GGA-PBEsol predicts that RbLiCl2 (P4/nmm) (+2.4% uniaxial strain along [001]) (remark: without LO-TO splitting) has a highest-frequency Γ mode without LO–TO splitting of 382 cm⁻¹. PET-OMat-S+D3(BJ) (machine-learned potential) gives As2S2Se (R-3m) (on the lattice of Sb2S2Se) (remark: without LO-TO splitting) a highest-frequency Γ mode without LO–TO splitting of 250 cm⁻¹. r2SCAN meta-GGA predicts that CaC2-type YC2 (-1% biaxial strain in the (001) plane) (remark: without LO-TO splitting) has a highest-frequency Γ mode without LO–TO splitting of 1675 cm⁻¹. PBEsol+SOC predicts that AlB2-type NbB2 (P6/mmm) (+1.6% biaxial strain in the (10-10) plane) (remark: without LO-TO splitting) has a highest-frequency Γ mode without LO–TO splitting of 816 cm⁻¹.